First-principles data

## La6Ir2PtNi in R3, rhombohedral
rev-vdW-DF2 results
mean density of states in a window of roughly ±0.4 eV centred on E_F: 0.742 states/eV per atom

## La2Au3Zn6 in P31m, trigonal, neutral Zn-site vacancy (8-fold site), 33-site supercell
HSEsol results
mean density of states in a window of roughly ±0.4 eV centred on E_F: 0.510 states/eV per atom

## TaSSe, Cl at the S position in a sheet, 1 out of 12
LDA results
remark: doubtful: it includes the strain energy of another functional's geometry
substitution energy: -0.8 eV

## BaMgO2(010) surface in Pnma, orthorhombic, slab thickness = 6.9 Å
HISS results
remark: doubtful: the cells may differ in a second way, such as a distortion that only some of them made, so their differences needn't come from the stated change
ionisation energy: 6.0 eV